low-density amorphous InGaZnO4 (5.24 g/cm³), Ga atom (with a share of the trapped electrons; neighbours O at 1.87, 1.89 and 1.92 Å; nearest metal Zn at 2.46 Å; 3.07 Å from the defect) at interstitial H (charge -1; as a hydroxyl; nearest metals Zn at 2.7 Å, In at 2.7 Å, Ga at 3.0 Å, Ga at 3.1 Å and In at 3.2 Å) / r²SCAN (remark: such values missed their lab check; a learned potential made the glass; metals trap two of the electrons, and in HSE06 such forms are almost never as stable as charge +1; includes a lasting rearrangement of the glass; the sign means little, as η is near 1) / NQCC C_Q for Ga-71: 12.4 MHz / ηQ: 0.87